First-principles data

VGa4O8 (space group #12); r2SCAN+DMFT on the frontier bands at 600 K, paramagnetic; gap of the paramagnet by DMFT on the frontier bands 2.62 eV; lasting local moment by DMFT on the frontier bands 1 μB
Mo2MgO4 (space group #227); r2SCAN+DMFT on the frontier bands at 600 K, paramagnetic; gap of the paramagnet by DMFT on the frontier bands 2.52 eV; lasting local moment by DMFT on the frontier bands 2.9 μB
V3BaO8 (space group #11); r2SCAN+DMFT on the frontier bands at 600 K, paramagnetic; gap of the paramagnet by DMFT on the frontier bands 2.09 eV; lasting local moment by DMFT on the frontier bands 1 μB
SmVO3 (space group Pnma); r2SCAN+DMFT on the frontier bands at 600 K, paramagnetic (remark: 4f levels left out; 4f moments left out); gap of the paramagnet by DMFT on the frontier bands 1.75 eV; lasting local moment by DMFT on the frontier bands 2 μB